Compound  Space group  Functional  Heat of formation [eV per atom]
NbMnRhGa  F-43m, No. 216  r2SCAN meta-GGA  -0.36
GeSCl  Cm  r2SCAN+rVV10  -0.63
NiCu  I41/amd, No. 141  r2SCAN meta-GGA  0.06
ordered Ba0.5Sr0.5Hg2  P6/mmm, No. 191  r2SCAN meta-GGA  -0.57
TaVRh2  P4/mmm, No. 123  r2SCAN meta-GGA  -0.47
Sr6CaMn4O13  P21, No. 4  r2SCAN+U  -2.73
Ni6IrZn5  Immm  r2SCAN meta-GGA  -0.17
NbPd2Au6  C2/m, No. 12  r2SCAN meta-GGA  -0.13